Simulation summary

1. amorphous 80.2Ta2O5–19.8HfO2 (mol%): r²SCAN+rVV10 (remark: a learned potential made the glass; this method failed its lab check; its conductivities tend to be low) Allen-Feldman thermal conductivity at 300 K 0.651 W/m-K, heat diffusivity at 300 K 0.296 mm²/s
2. amorphous 37.1Al2O3–48.5SiO2–14.4P2O5 (mol%): r²SCAN+rVV10 (remark: a learned potential made the glass; this method failed its lab check; its conductivities tend to be low) Allen-Feldman thermal conductivity at 300 K 0.959 W/m-K, heat diffusivity at 300 K 0.501 mm²/s
3. amorphous 26.7Ta2O5–26La2O3–47.3HfO2 (mol%): r²SCAN+rVV10 (remark: a learned potential made the glass; this method failed its lab check; its conductivities tend to be low) Allen-Feldman thermal conductivity at 300 K 0.701 W/m-K, heat diffusivity at 300 K 0.309 mm²/s
4. amorphous 43.9Al2O3–56.1TiO2 (mol%): r²SCAN+rVV10 (remark: a learned potential made the glass; this method failed its lab check; its conductivities tend to be low) Allen-Feldman thermal conductivity at 300 K 1.41 W/m-K, heat diffusivity at 300 K 0.540 mm²/s
5. amorphous 76.5HfO2–23.5Nb2O5 (mol%): r²SCAN+rVV10 (remark: a learned potential made the glass; this method failed its lab check; its conductivities tend to be low) Allen-Feldman thermal conductivity at 300 K 0.786 W/m-K, heat diffusivity at 300 K 0.328 mm²/s
6. a-Si0.53Mg0.39La0.08O1.241N0.219: r²SCAN+rVV10 (remark: a learned potential made the glass; this method failed its lab check; its conductivities tend to be low) Allen-Feldman thermal conductivity at 300 K 0.982 W/m-K, heat diffusivity at 300 K 0.447 mm²/s
7. amorphous 88.3SiO2–11.7Li2O (mol%): r²SCAN+rVV10 (remark: a learned potential made the glass; this method failed its lab check; its conductivities tend to be low) Allen-Feldman thermal conductivity at 300 K 0.956 W/m-K, heat diffusivity at 300 K 0.519 mm²/s
8. amorphous Al39Si31Hf21Zr9 oxynitride with 50% N: r²SCAN+rVV10 (remark: a learned potential made the glass; this method failed its lab check; its conductivities tend to be low) Allen-Feldman thermal conductivity at 300 K 0.906 W/m-K, heat diffusivity at 300 K 0.395 mm²/s
9. amorphous As26In12Te62: r²SCAN+rVV10 (remark: a learned potential made the glass; this method failed its lab check; its conductivities tend to be low) Allen-Feldman thermal conductivity at 300 K 0.135 W/m-K, heat diffusivity at 300 K 0.113 mm²/s
10. a-Hf0.71Al0.29O1.129N0.484: r²SCAN+rVV10 (remark: a learned potential made the glass; this method failed its lab check; its conductivities tend to be low) Allen-Feldman thermal conductivity at 300 K 0.814 W/m-K, heat diffusivity at 300 K 0.325 mm²/s
11. amorphous Hf74Sr26 oxide: r²SCAN+rVV10 (remark: a learned potential made the glass; this method failed its lab check; its conductivities tend to be low) Allen-Feldman thermal conductivity at 300 K 0.734 W/m-K, heat diffusivity at 300 K 0.311 mm²/s
12. amorphous 52Ta2O5–35Ga2O3–13Nb2O5 (mol%): r²SCAN+rVV10 (remark: a learned potential made the glass; this method failed its lab check; its conductivities tend to be low) Allen-Feldman thermal conductivity at 300 K 0.686 W/m-K, heat diffusivity at 300 K 0.311 mm²/s
13. amorphous 75.8ZrO2–24.2Nb2O5 (mol%): r²SCAN+rVV10 (remark: a learned potential made the glass; this method failed its lab check; its conductivities tend to be low) Allen-Feldman thermal conductivity at 300 K 0.965 W/m-K, heat diffusivity at 300 K 0.395 mm²/s
14. amorphous C58Si42 at 2.582 g/cm³: r²SCAN+rVV10 (remark: a learned potential made the glass; this method failed its lab check; its conductivities tend to be low) Allen-Feldman thermal conductivity at 300 K 1.22 W/m-K, heat diffusivity at 300 K 0.611 mm²/s
15. a-Hf0.57La0.43O1.127N0.438: r²SCAN+rVV10 (remark: a learned potential made the glass; this method failed its lab check; its conductivities tend to be low) Allen-Feldman thermal conductivity at 300 K 0.717 W/m-K, heat diffusivity at 300 K 0.326 mm²/s
16. a-Sb55Ga11Se18Te16: r²SCAN+rVV10 (remark: a learned potential made the glass; this method failed its lab check; its conductivities tend to be low) Allen-Feldman thermal conductivity at 300 K 0.153 W/m-K, heat diffusivity at 300 K 0.119 mm²/s